tetragonal HgMgP4Pb2 [I-4, tetragonal] by GGA-PBEsol → formation energy from the elements 0.1 eV/atom
YScAlN3 [P3m1], +0.8% uniaxial strain along [1-100] by rev-vdW-DF2 → theoretical electronic band gap 0.3 eV